Computed values

[r²SCAN+U with independent particles and HSE06's gap, at long wavelengths] Fe₄MnZnO₈ (F4̄3m, No. 216), gap: HSE06, wavelength: 589, thickness: 500: index of refraction n(λ → ∞) at the independent-particle level = 2.24, static birefringence Δn (IPA) = 0.000